DFT results

| formula | space group | method | interband ε2 (0.5 eV) | interband ε2 (0.75 eV) | interband ε2 (1 eV) | interband ε2 (1.25 eV) | interband ε2 (1.5 eV) | interband ε2 (2 eV) |
|---|---|---|---|---|---|---|---|---|
| Cu$_{2}$CdMnS$_{4}$ | I$\bar{4}$2m | DFT-r2SCAN | 50 | 19 | 6.2 | 2.8 | 1.4 | 0.78 |